Computed values

compound & symmetry & theory & calculated bandgap [eV] \\
\hline
Ba2ZrPbO6 & P4/mmm & HSE06 & 1.5 \\